Simulation summary

When AgCu4Pt2Ru [R-3m, No. 166] is calculated with BEEF-vdW (remark: doubtful: it includes the strain energy of another functional's geometry), the formation energy per atom is 0.1 eV/atom.